DFT results

Within PBEsol, a (10-10) film of BaMg2 (about 11 Å thick, with Na for the outermost Mg) is found to have a density of states within about 0.2 eV of the Fermi level of 1.017 states/eV per atom.
A (110)-oriented surface of ordered Hf0.5Zr0.5O2 [I4_1/a, No. 88] (3.6 Å film) was studied in WC (remark: doubtful: it includes the strain energy of another functional's geometry), where its surface energy equals 1.06 J/m2.